Calculated properties

We ran ωB97M-V//ωB97X-D3(BJ) on the gas-phase dissociative electron attachment e⁻ + FeBr(CO) → Fe(CO)⁻ + Br (remark: not checked against measurements; spin-contaminated) and found that its thermochemical threshold energy at 0 K is 3.39 eV.